Computed values

| compound | method | remark | electron barrier [eV] | hole barrier [eV] |
|---|---|---|---|---|
| trigonal La2O3(01-11) with a MoP(10-11) overlayer | r²SCAN+rVV10 with HSE06 band edges | this method failed a lab check: a barrier's change between two metals on one substrate | 2.01 | 3.26 |
| RhGe on Ge(111) | r²SCAN with HSE06 band edges | - | 0.73 | -0.07 |
| CrSi on AlN(000-1) | r²SCAN with HSE06 band edges | this method failed its lab check | 3.32 | 2.29 |
| Sr2TiO4(001) with a TiN(100) overlayer | r²SCAN+rVV10 with HSE06 band edges | this method failed a lab check: a barrier's change between two metals on one substrate | 0.16 | 3.37 |
| TeO2(100) with a tetragonal MoO2(101) overlayer | r²SCAN+rVV10 with HSE06 band edges | this method failed a lab check: a barrier's change between two metals on one substrate | 1.42 | 2.70 |
| ScRh/4H-SiC(0001) contact | r²SCAN with HSE06 band edges | this method failed its lab check | 1.36 | 1.77 |
| Ag(111)/monolayer InSe junction | r²SCAN+rVV10 with HSE06 band edges | this method failed a lab check: a barrier's change between two contacts, against spectra | 0.152 | 2.26 |
| YGa on InAs(110) | r²SCAN with HSE06 band edges | this method failed its lab check | -0.54 | 0.79 |
| Pm-3m TmMg(110) on P63/mmc YCuO2(10-10) | r²SCAN+rVV10 with HSE06 band edges | this method failed a lab check: a barrier's change between two metals on one substrate; 4f levels left out | 1.33 | 2.60 |
| Y/AlGaSb2(001) contact | r²SCAN with HSE06 band edges | this method failed a lab check: a barrier's change between two contacts on one III–V crystal; this method failed a lab check: a barrier's change between two nitrides or other such compounds on Si or Ge | 0.20 | 0.65 |
| ZrC on GaP(110) | r²SCAN with HSE06 band edges | this method failed a lab check: a barrier's change between two contacts on one III–V crystal; this method failed a lab check: a barrier's change between two nitrides or other such compounds on Si or Ge | 1.23 | 1.00 |
| tetragonal BaTiO3(100) with a PdTe2(0001) overlayer | r²SCAN+rVV10 with HSE06 band edges | this method failed a lab check: a barrier's change between two metals on one substrate | 0.90 | 2.38 |